Simulation summary

Crystal	Space group	Method	Remark	Result
O<sub>3</sub>PdSr<sub>2</sub>	Immm	HSE06 hybrid DFT	-	theoretical energy band gap 2.04 eV
bilayer NbFeTe4	-	r²SCAN+rVV10	this method failed a lab check: work of separation	separation energy per unit area 0.369 J m⁻²